DFT results

Au3In2 (P-3m1), r2SCAN structure by r2SCAN + spin-orbit coupling + Boltzmann transport with a constant mean free path (remark: not checked against measurements; the lattice has imaginary phonons at 295 K in one or more functionals) => transverse orbital magnetoresistance Δρ/ρ at Bλ = 100 T nm (averaged over three axes) 1.6 %, transverse orbital magnetoresistance Δρ/ρ at Bλ = 1000 T nm (averaged over three axes) 48 %, relative resistivity change from orbital motion in a longitudinal magnetic field, averaged over three axes at Bℓ = 100 T nm 0.88 %, relative resistivity change from orbital motion in a longitudinal magnetic field, averaged over three axes at Bℓ = 1000 T nm 20 %
LaPt2Ge2 (P21/c), r²SCAN geometry, b < c < a setting by HSE06 + Boltzmann transport with a constant mean free path (remark: not checked against measurements) => transverse orbital magnetoresistance Δρ/ρ at Bλ = 100 T nm (averaged over three axes) 4.4 %, transverse orbital magnetoresistance Δρ/ρ at Bλ = 1000 T nm (averaged over three axes) 93 %, relative resistivity change from orbital motion in a longitudinal magnetic field, averaged over three axes at Bℓ = 100 T nm 2.1 %, relative resistivity change from orbital motion in a longitudinal magnetic field, averaged over three axes at Bℓ = 1000 T nm 30 %